O dangling bond (backed by one Al) with added H near the interface of amorphous Al2O3 on monolayer WSe2, 1.0 Å into the amorphous Al2O3 from interface 2 by r2SCAN+rVV10 (remark: one site in one model; a nearby site is lower; a lower state of another sort isn't counted; includes a wider rearrangement of the stack; the defect moves or rebonds away from this site; a lower structure may be missing; not checked against measurements) => binding energy (positive if bound) relative to interstitial H 4.8 Å into the amorphous Al2O3 (Fermi level at the VBM of monolayer WSe2) 1.77 eV, binding energy (positive if bound) relative to interstitial H 4.8 Å into the amorphous Al2O3 (Fermi level at mid-gap of monolayer WSe2) 1.77 eV, binding energy (positive if bound) relative to interstitial H 4.8 Å into the amorphous Al2O3 (Fermi level at the CBM of monolayer WSe2) 1.49 eV